Simulation summary

| compound | space group | case | functional | remark | E_f − E_f,min for O sites, Al-rich limit bounded by zero native defect formation energy [eV] | E_f − E_f,min for O sites, Ti-rich limit bounded by zero native defect formation energy [eV] | formation energy relative to the most stable O site, at the midpoint of the chemical potential range [eV] |
|---|---|---|---|---|---|---|---|
| intermetallic Al2Ti | Cmmm | Al vacancy next to an interstitial O atom, vacancy on the 2b Al site, with the a axis shorter than b | DFT-PBEsol | not checked against measurements | 1.29 | 0.55 | 0.92 |